Simulation summary

At the r2SCAN level, Au<sub>5</sub>GaZn (#63) shows an average imaginary part of the interband relative permittivity (800–2500 nm) of 41.
At the r2SCAN level, Sc3Pt4 (R-3) shows an average imaginary part of the interband relative permittivity (800–2500 nm) of 52.